Crystal & Symmetry & Method & Remark & Result \\
\hline
orthorhombic SrPb4SeS4 & Imm2, orthorhombic & GAM & doubtful & harmonic average of the effective mass of holes over crystal directions 0.311 m_e \\
monoclinic ordered AlGaS2.5Se0.5 & C2, monoclinic & PBEsol & - & harmonic average of the effective mass of holes over crystal directions 0.610 m_e; polycrystalline shear modulus in the Voigt-Reuss-Hill approximation 41.26 GPa; E_VRH 107.9 GPa; Poisson's ratio from the Hill-averaged bulk and shear moduli 0.308; longitudinal sound velocity vl (polycrystalline) 6.113 km/s \\